DFT results

crystal; space group; functional; EFG tensor eigenvalue V_zz for K [×10²¹ V/m²]; η of the EFG at K; K NQCC (absolute value) [MHz]; highest NQR transition frequency for K [MHz]; EFG tensor eigenvalue V_zz for Ag [×10²¹ V/m²]; η of the EFG at Ag
IrAgK2Br6; R-3, rhombohedral; r2SCAN+rVV10; 0.86; 0.00; 1.26; 0.630; 0.95; 0.00